According to transition-state theory on rev-vdW-DF2//r²SCAN+rVV10, the etch step (*O)SiF3 + H2O(g) → *OH + SiF3(OH)(g) (H2O breaking the last Si-O back bond; once the site has reacted with 2 HF) on amorphous SiO2 with 1.4 free OH per nm² (at the Si that starts bonded to F at 1.56, F at 1.57, F at 1.58 and O at 1.59 Å, whose 1.59 Å bond breaks, 1.45 nm² cell) (remark: r2SCAN+rVV10 missed its lab check on barriers; a higher saddle may lie on the way; one patch of a glass that a learned potential made; one site of one small amorphous model; the surface is metastable, as it has a lower form) has a log₁₀[r(1 Torr, 25 °C)/s⁻¹] for reaction from the gas phase (r per free site) of -4.2, a log₁₀[r(1 Torr, 250 °C)/s⁻¹] for reaction from the gas phase (r per free site) of -1.8, a log₁₀[r(1 Torr, 600 °C)/s⁻¹] for reaction from the gas phase (r per free site) of -0.4, a log base 10 of the per-second reaction rate constant of the adsorbed species at 25 °C of -0.5, a log base 10 of the per-second reaction rate constant of the adsorbed species at 250 °C of 5.2 and a log base 10 of the per-second reaction rate constant of the adsorbed species at 600 °C of 8.3.